According to r²SCAN, orthorhombic Ca5Au6In in No. 71 has a reflectance at a wavelength of 450 nm of 53 %, a reflectance at a wavelength of 550 nm of 62 %, a reflectance at a wavelength of 633 nm of 70 % and a reflectance at a wavelength of 650 nm of 71 %.